DFT results

crystal; system; method; remark; net Bader charge of the tantalum atom under attack [e]; Bader charge q(O) of the leaving atom [e]; Bader charge q of the O from the incoming molecule [e]; partial charge (Bader) on the transferred H [e]
Ta₂O₅ (amorphous); reaction Ta-O + H2O → Ta-OH + H-O of one molecule with one Ta-O bond, at one 1.92 Å bond picked for a low product, with the attacked Ta bonded to 6 O, and the leaving O to 2 Ta at an angle of 143° to the bond, at the transition state; r2SCAN+rVV10; "a learned potential made the glass; the attacked bond doesn't fully break"; 2.99; -1.26; -1.23; 0.62